With r2SCAN meta-GGA, we obtain for LiNiGaCl6 in P-31c (on the lattice of LiPdGaCl6) a total magnetic moment per atom of 0.22 μ_B/atom.
Calculations on monoclinic V3Se4 in C2/m (biaxially strained by +2% in the (001) plane) with DFT (PBEsol) yield a DOS near E_F (about ±0.2 eV) of 0.476 states/eV per atom, a spin polarisation in the vicinity of the Fermi level of 18.76 %, a maximum spin magnetic moment on a single atom of 1.701 μ_B, an elastic strain energy of 6.966 meV atom⁻¹ and an average in-plane normal stress (+ tensile, − compressive) of 3.454 GPa.